cobalt metal (Co) (P6₃/mmc, hexagonal), in shear on (0001) along [1-100], other stresses relaxed by PBEsol -> magnetic moment (per 2-atom cell, at 10.5% shear strain) 3.18 μB, magnetic moment (per 2-atom cell, at 14% shear strain) 3.22 μB
nickel (Ni) (Fm3̄m, cubic), in tension along [111], other stresses relaxed by PBEsol -> magnetic moment (per 1-atom cell, at 0% tensile strain) 0.62 μB, magnetic moment (per 1-atom cell, at 1% tensile strain) 0.62 μB, magnetic moment (per 1-atom cell, at 2.5% tensile strain) 0.63 μB, magnetic moment (per 1-atom cell, at 5% tensile strain) 0.63 μB, magnetic moment (per 1-atom cell, at 7.5% tensile strain) 0.64 μB, magnetic moment (per 1-atom cell, at 10% tensile strain) 0.64 μB